Simulation summary

tetragonal Ni$_4$HoAs$_2$ (space group P4$_2$/mnm) / r2SCAN / unscreened intraband plasma energy: 2.96 eV / smallest principal Drude plasma energy ħω_p: 2.56 eV / lowest bulk plasmon energy: 18.88 eV / plasmonic figure of merit −ε′/ε″ at 633 nm: 0.15 / solar absorptance of an opaque sample: 44 % / T$_{lum}$ (film thickness 10 nm): 34 %
tetragonal CuMn$_3$Ti$_4$ (space group P4/mmm) / r2SCAN / unscreened intraband plasma energy: 3.69 eV / smallest principal Drude plasma energy ħω_p: 3.36 eV / lowest bulk plasmon energy: 15.84 eV / solar absorptance of an opaque sample: 43 % / T$_{lum}$ (film thickness 10 nm): 19 % / hyperbolic bandwidth: 0.00 eV
hexagonal Mo$_3$InTe$_3$ (space group P6$_3$/m) / r2SCAN+rVV10 / unscreened intraband plasma energy: 1.55 eV / smallest principal Drude plasma energy ħω_p: 0.24 eV / lowest bulk plasmon energy: 0.57 eV / interband absorption onset energy: 0.90 eV / width Δ(ħω) of the transparency band above the plasmon: 0.33 eV / solar absorptance of an opaque sample: 54 %
orthorhombic Ga$_3$Cu$_4$Mg$_2$ (space group Cmce) / r2SCAN / unscreened intraband plasma energy: 6.04 eV / smallest principal Drude plasma energy ħω_p: 5.24 eV / lowest bulk plasmon energy: 13.62 eV / plasmonic figure of merit −ε′/ε″ at 633 nm: 0.85 / solar absorptance of an opaque sample: 25 % / T$_{lum}$ (film thickness 10 nm): 22 %
Sc4CoNi2Rh (space group R-3m) / r2SCAN / unscreened intraband plasma energy: 4.61 eV / lowest bulk plasmon energy: 13.21 eV / plasmonic figure of merit −ε′/ε″ at 633 nm: 0.14 / solar absorptance of an opaque sample: 44 % / T$_{lum}$ (film thickness 10 nm): 41 % / hyperbolic bandwidth: 0.00 eV
monoclinic RhBa$_4$I$_2$Cl (space group P2/m) / r2SCAN+rVV10 / unscreened intraband plasma energy: 2.31 eV / smallest principal Drude plasma energy ħω_p: 1.08 eV / lowest bulk plasmon energy: 17.47 eV / solar absorptance of an opaque sample: 70 % / T$_{lum}$ (film thickness 10 nm): 57 % / hyperbolic bandwidth: 0.46 eV
C14 Laves phase Fe$_2$Ti / r2SCAN / unscreened intraband plasma energy: 3.09 eV / smallest principal Drude plasma energy ħω_p: 2.80 eV / lowest bulk plasmon energy: 9.58 eV / plasmonic figure of merit −ε′/ε″ at 633 nm: 0.09 / solar absorptance of an opaque sample: 40 % / T$_{lum}$ (film thickness 10 nm): 17 %
Pd2V3TeS6 (space group P-62m) / r2SCAN / unscreened intraband plasma energy: 2.24 eV / smallest principal Drude plasma energy ħω_p: 1.37 eV / lowest bulk plasmon energy: 21.52 eV / solar absorptance of an opaque sample: 54 % / T$_{lum}$ (film thickness 10 nm): 27 % / hyperbolic bandwidth: 0.00 eV
orthorhombic Zn$_2$Au$_5$Sr (space group Immm) / r2SCAN / unscreened intraband plasma energy: 5.51 eV / smallest principal Drude plasma energy ħω_p: 4.71 eV / lowest bulk plasmon energy: 11.09 eV / plasmonic figure of merit −ε′/ε″ at 633 nm: 1.1 / solar absorptance of an opaque sample: 26 % / T$_{lum}$ (film thickness 10 nm): 31 %
orthorhombic InYGe (space group Cmcm) / r2SCAN / unscreened intraband plasma energy: 3.80 eV / smallest principal Drude plasma energy ħω_p: 3.16 eV / lowest bulk plasmon energy: 13.71 eV / plasmonic figure of merit −ε′/ε″ at 633 nm: 0.03 / solar absorptance of an opaque sample: 41 % / T$_{lum}$ (film thickness 10 nm): 18 %
orthorhombic Cu$_4$Er$_3$Ge$_4$ (space group Immm) / r2SCAN / unscreened intraband plasma energy: 3.25 eV / smallest principal Drude plasma energy ħω_p: 2.59 eV / lowest bulk plasmon energy: 16.08 eV / solar absorptance of an opaque sample: 51 % / T$_{lum}$ (film thickness 10 nm): 27 % / hyperbolic bandwidth: 0.00 eV
orthorhombic Ga$_4$CuPtSc$_2$ (space group Amm2) / r2SCAN / unscreened intraband plasma energy: 3.42 eV / smallest principal Drude plasma energy ħω_p: 2.38 eV / lowest bulk plasmon energy: 14.60 eV / solar absorptance of an opaque sample: 45 % / T$_{lum}$ (film thickness 10 nm): 21 % / hyperbolic bandwidth: 0.00 eV
cubic Bi$_{12}$Pd$_4$Ba (space group Im$\bar{3}$) / r2SCAN+rVV10 / unscreened intraband plasma energy: 3.94 eV / lowest bulk plasmon energy: 12.22 eV / plasmonic figure of merit −ε′/ε″ at 633 nm: 0.49 / solar absorptance of an opaque sample: 34 % / T$_{lum}$ (film thickness 10 nm): 22 % / average interband ε₂ between 800 and 2500 nm: 45
tetragonal Ag$_5$Y$_4$Ba (space group P4/mmm) / r2SCAN / unscreened intraband plasma energy: 4.05 eV / smallest principal Drude plasma energy ħω_p: 2.67 eV / lowest bulk plasmon energy: 10.94 eV / plasmonic figure of merit −ε′/ε″ at 633 nm: 0.27 / solar absorptance of an opaque sample: 40 % / T$_{lum}$ (film thickness 10 nm): 51 %
tetragonal La$_5$PSe$_4$ (space group I4/mmm) / r2SCAN+rVV10 / unscreened intraband plasma energy: 4.57 eV / smallest principal Drude plasma energy ħω_p: 4.06 eV / lowest bulk plasmon energy: 11.38 eV / solar absorptance of an opaque sample: 50 % / T$_{lum}$ (film thickness 10 nm): 71 % / hyperbolic bandwidth: 0.00 eV
tetragonal Ag$_3$Y$_2$Sr (space group P4/mmm) / r2SCAN / unscreened intraband plasma energy: 4.61 eV / smallest principal Drude plasma energy ħω_p: 3.58 eV / lowest bulk plasmon energy: 11.07 eV / plasmonic figure of merit −ε′/ε″ at 633 nm: 0.64 / solar absorptance of an opaque sample: 39 % / T$_{lum}$ (film thickness 10 nm): 54 %